{"formula": "Pd₃Zn", "sg": "P6₃/mmc", "case": "neutral palladium vacancy (V_Pd), 24-atom cell", "xc": "PBE", "remark": "doubtful", "density of states within about 0.4 eV of the Fermi level [states/eV per atom]": 0.793}